At the r2SCAN+D3(BJ) level, a (001)-oriented tetragonal ScAgTe2 surface [#113] (4.6 Å film) shows an IP of 5.91 eV.
At the rVV10 level, a Mn substitutional on Fe (MnFe) in monoclinic NbFeSe2 [#14] (1 in 8) shows a density of states N(E) averaged over approximately EF ± 0.4 eV of 0.565 states/eV per atom, a spin polarization ratio near the Fermi energy of -12.64 %, a cell spin magnetic moment of 14.04 μ_B and a largest local magnetic moment (spin contribution) of 2.428 μ_B.
According to r2SCAN, monoclinic Zn2Ga2N2SO [#6] has a formation enthalpy of -0.80 eV per atom.
According to MACE-MPA-0 (machine-learned potential), tetragonal RhCo4 [#139] (remark: without LO-TO splitting) has a highest phonon wavenumber at q = 0 (without LO–TO splitting) of 226 cm⁻¹.
According to EAM (force field), hexagonal Co5Al [#189] has a Hill-averaged shear modulus GH of 52.79 GPa, a VRH Young's modulus of 142.6 GPa, a C11 of 204.4 GPa, a C12 of 130.2 GPa, a C13 of 116.9 GPa and a C33 of 317.3 GPa.
According to PBEsol, a neutral Zr-on-Fe antisite in HfZrMnFe [F-43m] (32-atom cell, from the pure elements) has a defect formation enthalpy ΔHf of 1.66 eV.
At the MACE-MPA-0 (machine-learned potential) level, monoclinic Fe5Co [#10] shows a Hill-averaged shear modulus GH of 104.0 GPa, a VRH Young's modulus of 269.3 GPa, a polycrystalline Poisson's ratio ν (Hill average) of 0.294, a polycrystalline P-wave velocity of 6.712 km s⁻¹, a polycrystalline transverse sound velocity of 3.623 km s⁻¹ and a Debye temperature (elastic) of 528.8 K.
According to vdW-DF3-opt1, a (010)-oriented monoclinic Sc2CuGe2 surface [#12] (4.0 Å film) (remark: doubtful: it includes the strain energy of another functional's geometry) has a surface energy of 1.69 J m⁻².
At the LDA level, Ta2Ni3PdAu2 [C222] (remark: doubtful: it includes the strain energy of another functional's geometry) shows a formation enthalpy of -0.22 eV per atom.
At the HSE06 level, a (110) surface slab of Ti3RhPt2 (about 8 Å thick ({110} on the underlying tetragonal axes), with Pd for the outermost Pt) (remark: doubtful) shows a total magnetic moment per atom of 0.53 μ_B/atom.
According to PBEsol, the (11-20) surface of Sc4Au3In [R-3m] (12.0 Å film) has a computed energy gap of 0.00 eV.
According to HSE06, a neutral Ru-site vacancy (VRu) (site 2 of 3) in orthorhombic TiRu3P2 [#26] (24-atom cell, from the pure elements) (remark: doubtful: it includes the strain energy of another functional's geometry) has a defect formation enthalpy ΔHf of 2.88 eV.
According to PBEsol, tetragonal Sc2NbZn [#123] has a bulk modulus K of 92 GPa.
According to r2SCAN+D3(BJ), a 2D form of orthorhombic ordered SnSe1.5Te0.5 [#31] (1 layer) has an average nearest-neighbor distance of 2.745 Å, a thickness between the outermost atoms of 3.373 Å, a lattice parameter along the a axis of 3.904 Å and a lattice parameter b of 6.727 Å.
At the r2SCAN level, Fe substituting for Cu (14-fold site) in WRuCu2Al6 [C2] (1 in 6) shows a density of states N(E) averaged over approximately EF ± 0.4 eV of 0.477 states/eV per atom.
At the PBEsol level, a (001)-oriented orthorhombic MnPt3Cu surface [#63] (7.7 Å film) (remark: not the ground state) shows a density of states N(E) averaged over approximately EF ± 0.2 eV of 0.839 states/eV per atom, a spin polarization ratio near the Fermi energy of 22.31 % and a largest local magnetic moment (spin contribution) of 3.950 μ_B.
According to r2SCAN+rVV10, tetragonal TiTaWRu [#99] has a computed energy gap of 0.00 eV.
According to PBEsol, neutral interstitial Pb (Pb_i) in monoclinic PbSnSSe [#11] (32-atom cell, from the pure elements) (remark: doubtful) has a defect formation enthalpy ΔHf of 2.64 eV.
At the HSE06 level, Al4N2PAs [Cm] shows a density of states N(E) averaged over approximately EF ± 0.4 eV of 0.056 states/eV per atom.
According to HISS, a (010)-oriented orthorhombic VPd5 surface [#65] (11.4 Å film) has a total magnetic moment per atom of 0.25 μ_B/atom.
According to r2SCAN, Ti3NbAl2C2 [P3m1] has a density of states N(E) averaged over approximately EF ± 0.4 eV of 0.359 states/eV per atom.
According to r2SCAN, a neutral Ir-on-Ti antisite in Ti2CrIr [P4/mmm] (32-atom cell) (remark: doubtful: the cells may be in different spin or electronic states, so their differences needn't come from the stated change) has a density of states N(E) averaged over approximately EF ± 0.4 eV of 0.624 states/eV per atom and a cell spin magnetic moment of 6.283 μ_B.
At the MACE-MPA-0 (machine-learned potential) level, tetragonal Ir8Pt [#139] shows a Hill-averaged shear modulus GH of 199.0 GPa, a VRH Young's modulus of 513.9 GPa, a C11 of 681.8 GPa, a C12 of 244.6 GPa, a C13 of 298.9 GPa and a C33 of 645.9 GPa.
At the r2SCAN level, a (100) surface slab of Pd5Ni7 (about 12 Å thick ({10-12} on the underlying hexagonal axes)) shows a density of states N(E) averaged over approximately EF ± 0.2 eV of 0.861 states/eV per atom, a spin polarization ratio near the Fermi energy of -69.89 % and a largest local magnetic moment (spin contribution) of 1.103 μ_B.